DFT results

With r2SCAN, we obtain for YSe in P63/mmc a L* value of 82, a CIELAB a* of -2, a CIELAB b* of 21 and a C* (CIELAB color) of 21.